With the learned potential PET-MAD, at its own relaxed structure and not DFT's, we obtain for orthorhombic Ru3CaLi2P3 (Pmmn, No. 59) a MLIP-relaxed volume of 16.77 Å³/atom, an E_form (relaxed and evaluated with an ML potential) of -0.854 eV atom⁻¹ and an energy above the hull after geometry optimization with a machine-learning force field alone of 16 meV atom⁻¹. Calculations on triclinic Na3H5S2O10 (P1, No. 1) with the learned potential PET-MAD, at its own relaxed structure and not DFT's yield a MLIP-relaxed volume of 10.84 Å³/atom, an E_form (relaxed and evaluated with an ML potential) of -1.545 eV atom⁻¹ and an energy above the hull after geometry optimization with a machine-learning force field alone of 29 meV atom⁻¹. With the learned potential PET-OMATPES, at its own relaxed structure and not DFT's, we obtain for tetragonal V2Ta2Sr3O12 (P4/mmm, No. 123) a MLIP-relaxed volume of 12.50 Å³/atom, an E_form (relaxed and evaluated with an ML potential) of -3.115 eV atom⁻¹ and an energy above the hull after geometry optimization with a machine-learning force field alone of 19 meV atom⁻¹. Calculations on orthorhombic Sc2YLaO6 (Cmcm, No. 63) with the learned potential PET-MAD, at its own relaxed structure and not DFT's yield a MLIP-relaxed volume of 12.84 Å³/atom, an E_form (relaxed and evaluated with an ML potential) of -3.819 eV atom⁻¹ and an energy above the hull after geometry optimization with a machine-learning force field alone of 53 meV atom⁻¹. Calculations on orthorhombic Sn2Al7Fe2Zr8 (Amm2, No. 38) with the learned potential PET-OMATPES, at its own relaxed structure and not DFT's yield a MLIP-relaxed volume of 18.58 Å³/atom, an E_form (relaxed and evaluated with an ML potential) of -0.454 eV atom⁻¹ and an energy above the hull after geometry optimization with a machine-learning force field alone of 110 meV atom⁻¹. With a learned potential, which relaxed it where DFT didn't, we obtain for BaV2O2Cl4 (P-1) a MLIP-relaxed volume of 22.64 Å³/atom, an E_form (relaxed and evaluated with an ML potential) of -2.328 eV atom⁻¹ and an energy above the hull after geometry optimization with a machine-learning force field alone of 88 meV atom⁻¹. Calculations on hexagonal Pt6GdGe3 (P-6m2, No. 187) with a learned potential, which relaxed it where DFT didn't yield a MLIP-relaxed volume of 16.51 Å³/atom, an E_form (relaxed and evaluated with an ML potential) of -0.585 eV atom⁻¹ and an energy above the hull after geometry optimization with a machine-learning force field alone of 91 meV atom⁻¹. Calculations on tetragonal VK4P2I2 (P4_2/m, No. 84) with the learned potential PET-OMATPES, at its own relaxed structure and not DFT's yield a MLIP-relaxed volume of 42.69 Å³/atom, an E_form (relaxed and evaluated with an ML potential) of -1.099 eV atom⁻¹ and an energy above the hull after geometry optimization with a machine-learning force field alone of 54 meV atom⁻¹.